Simulation summary

## Zr₄C₃N (R3̄m, rhombohedral), S(N) center, 1 in 4
MACE-MPA-0 (machine-learned potential) results
ΔE_sub: 0.96 eV

## CoCu₂(100) surface (I4/mmm, tetragonal), 6.1 Å film
r²SCAN results
magnetic moment: 0.60 μ_B/atom

## TiTaAl₆ (Cmmm, orthorhombic), neutral Al(Ti) center, 32-atom cell
LDA results
electronic DOS in a window of about ±0.4 eV centered on the Fermi energy: 0.325 states/eV per atom

## AgGaOS (Pmm2), Cl substituting for S, 12.5% Cl
PBE+D3(BJ) results
electronic DOS in a window of about ±0.4 eV centered on the Fermi energy: 0.081 states/eV per atom